Simulation summary

stannite-type Cu$_2$GeTe$_4$Zn, -1.5% axial strain in the [100] direction | HSE06 | calculated band gap 0.47 eV
SeTe$_2$ [R3m], (0001) in-plane biaxial strain of -1.2% | MN15 | calculated band gap 1.79 eV
AgNbRu [P6$_3$/mmc] | PBEsol | calculated band gap 0.00 eV
As$_2$Cu$_2$Y [P$\bar{3}$m1] | HISS+SOC | calculated band gap 0.00 eV